Q: What does PBE give for MoW2Si6 [C222, #21]?
A: The cell length a is 4.612 Å, the cell parameter along the b axis is 7.998 Å, the c is 6.633 Å, the mass density is 8.580 g/cm^3, the mean nearest-neighbour distance is 2.572 Å and the minimum first-shell distance around W is 2.588 Å.

Q: What does BLYP give for Fe3NiN [Pm-3m] (+1.5% uniaxial strain along [110])?
A: The magnetic moment per atom is 1.56 Bohr magnetons per atom.
In experiments on unstrained Fe3NiN (Pm-3m), the saturation moment per atom is 1.44 μB.

Task: estimate the PBEsol result for CSi9 [R3m].
Answer: V/N 18.1 Å³/atom

Task: estimate the PBE result for NbVSr2O6 [P4/mmm, #123] (-2.25% (001) biaxial strain).
Answer: cell length a 5.502 Å, c 4.038 Å, mass density 5.637 g/cm^3, mean nearest-neighbour distance 2.116 Å, minimum first-shell distance around V 1.932 Å and maximum first-shell bond length around vanadium 2.019 Å

Task: estimate the r2SCAN result for Cd3BN3 [P4/mmm] (+2% uniaxial strain along [100]).
Answer: electronic DOS in a window of about ±0.2 eV centered on the Fermi energy 0.079 states/eV per atom, strain energy Es 2.605 meV per atom and axial stress under uniaxial loading (tensile positive) 3.087 GPa

Task: estimate the r2SCAN result for Ga4CoTh [Cmcm, #63].
Answer: electronic DOS in a window of about ±0.4 eV centered on the Fermi energy 0.384 states/eV per atom

Task: estimate the PET-OMat-S (machine-learned potential) result for Ga4Na9 [Cmcm, #63] (biaxially strained by -4.5% in the (001) plane, cell otherwise fixed).
Answer: strain energy Es 15.63 meV per atom and mean in-plane stress (negative in compression) -2.246 GPa

Task: estimate the LDA result for ferroelectric NbLiO3 (-3% (0001) biaxial strain).
Answer: strain perpendicular to the (0001) plane 2.016 %

Q: What does PBE0 give for MnSiN2 [Pna21, #33] (+1% (010) biaxial strain)?
A: The magnetic moment per atom is 0.00 Bohr magnetons per atom.

Q: What does PBEsol give for Al6FeMo [C2/m, #12] (+1.2% (100) biaxial strain)?
A: The maximum first-shell bond length around molybdenum is 2.836 Å and the strain perpendicular to the (100) plane is -0.756 %.

Task: estimate the PBEsol result for Fe5Co3PtNi [Amm2] (+2% biaxial strain in the (001) plane).
Answer: electronic DOS in a window of about ±0.2 eV centered on the Fermi energy 1.067 states/eV per atom, spin polarization ratio near the Fermi energy -41.96 %, highest spin magnetic moment among all atomic sites 2.709 Bohr magnetons, strain energy Es 2.966 meV per atom and mean in-plane stress (negative in compression) 1.542 GPa

Task: estimate the PBEsol result for ordered Al0.75Ga0.25P [P-43m, #215] (-0.75% axial strain in the [001] direction).
Answer: V/N 20.3 Å³/atom